DFT results

compound  symmetry  system  theory  result
Cd1 O4 Sn1 Zn2  P4mm  -  MACE-MPA-0 (machine-learned potential)  E_form -1.13 eV atom⁻¹
Al1 Ga1 P2  P3m1  biaxial ε∥ = -2%, (0001) plane  DFT (PBE)  hole conductivity effective mass (directional harmonic mean) 0.320 m0; elastic strain energy 10.86 meV per atom; average in-plane normal stress (+ tensile, − compressive) -4.004 GPa